Simulation summary

an S vacancy with added H near the interface of amorphous HfO2 on monolayer MoS2, 1.5 Å into the monolayer MoS2 from interface 1
functional: HISS
remark: one site in one model; shallow levels aren't counted; the passivant doesn't stay bonded at the defect; its depth differs with its charge; a broken-symmetry spin state
stable charge state with the Fermi level at the VBM of monolayer MoS2: 1 e
stable defect charge at E_C − E_F = 0 in 1L MoS2: 0.00 e